Task: estimate the r²SCAN+rVV10 result for In2Se3 (indium selenide) in R3m.
Answer: volumetric mass density 5.68 g cm⁻³, energy relative to the most stable decomposition products -27 meV atom⁻¹ and cohesive energy 3.36 eV per atom
Experimentally, In2Se3 (orthorhombic) has a density of 5.67 g/cm³. Experimentally, In2Se3 (phase not stated) has a cohesive energy of 3.05 eV per atom (heats of formation).

Q: What does r²SCAN give for CsTiVW7Si18N36 in P-6m2?
A: The volumetric mass density is 4.94 g cm⁻³, the cohesive energy is 6.17 eV per atom and the electronic density of states at the Fermi level N(E_F) is 0.065 per eV per atom.

Task: estimate the r²SCAN+rVV10 result for Cs2ZnSnSe4 (cesium zinc tin selenide) in C2/c.
Answer: volumetric mass density 4.76 g cm⁻³, energy relative to the most stable decomposition products -12 meV atom⁻¹ and cohesive energy 3.24 eV per atom

Q: What does r²SCAN give for Ac3O4 (actinium oxide) in P-3m1?
A: The volumetric mass density is 8.72 g cm⁻³, the energy relative to the most stable decomposition products is 15 meV atom⁻¹, the cohesive energy is 6.55 eV per atom and the electronic density of states at the Fermi level N(E_F) is 0.07 per eV per atom.

Task: estimate the r²SCAN result for V3Ge2Si4 in C222.
Answer: volumetric mass density 5.77 g cm⁻³, energy relative to the most stable decomposition products 76 meV atom⁻¹, cohesive energy 4.82 eV per atom and electronic density of states at the Fermi level N(E_F) 0.50 per eV per atom

Task: estimate the GGA-PBEsol result for KZn7Pd7NbF48 in P1.
Answer: volumetric mass density 4.53 g cm⁻³ and energy relative to the most stable decomposition products 26 meV atom⁻¹

Q: What does r²SCAN+D4 give for Sb2Se3 in P21/c?
A: The volumetric mass density is 5.47 g cm⁻³ and the energy relative to the most stable decomposition products is 24 meV atom⁻¹.
When Sb2Se3 (Pnma) is measured, the density is 5.81 g/cm³ (300 K).

Q: What does r²SCAN+U give for Fe31O48 in R3?
A: The volumetric mass density is 5.13 g cm⁻³ and the energy relative to the most stable decomposition products is 37 meV atom⁻¹.

Task: estimate the r²SCAN result for TmAu3 intermetallic in I4/mmm.
Answer: volumetric mass density 16.43 g cm⁻³, energy relative to the most stable decomposition products 48 meV atom⁻¹ and electronic density of states at the Fermi level N(E_F) 0.38 per eV per atom

Q: What does r²SCAN give for Ni5Si3 (nickel silicide) in P-1?
A: The volumetric mass density is 7.06 g cm⁻³, the energy relative to the most stable decomposition products is 20 meV atom⁻¹, the cohesive energy is 5.14 eV per atom and the electronic density of states at the Fermi level N(E_F) is 0.45 per eV per atom.

Task: estimate the r²SCAN result for Cr4C3N in R3m.
Answer: volumetric mass density 6.46 g cm⁻³, energy relative to the most stable decomposition products 150 meV atom⁻¹, cohesive energy 5.27 eV per atom and electronic density of states at the Fermi level N(E_F) 0.31 per eV per atom

Q: What does r²SCAN give for Ta15C13 (tantalum carbide) in Immm?
A: The volumetric mass density is 14.52 g cm⁻³, the energy relative to the most stable decomposition products is 40 meV atom⁻¹, the cohesive energy is 8.47 eV per atom and the electronic density of states at the Fermi level N(E_F) is 0.28 per eV per atom.

Task: estimate the r²SCAN result for Ca2NbSbO7 in Ima2.
Answer: volumetric mass density 4.80 g cm⁻³, energy relative to the most stable decomposition products 28 meV atom⁻¹ and cohesive energy 5.73 eV per atom

Task: estimate the r²SCAN+rVV10 result for CaY7Ge8Te24 in R3.
Answer: volumetric mass density 5.37 g cm⁻³, energy relative to the most stable decomposition products 26 meV atom⁻¹, cohesive energy 3.97 eV per atom and electronic density of states at the Fermi level N(E_F) 0.31 per eV per atom

Task: estimate the r²SCAN+rVV10 result for ordered MgSn0.5Si0.5As2 in I-4.
Answer: volumetric mass density 4.07 g cm⁻³, energy relative to the most stable decomposition products 3 meV atom⁻¹ and cohesive energy 3.42 eV per atom

Task: estimate the BEEF-vdW result for CaPd6Ag intermetallic in P4/mmm.
Answer: volumetric mass density 9.47 g cm⁻³ and electronic density of states at the Fermi level N(E_F) 1.19 per eV per atom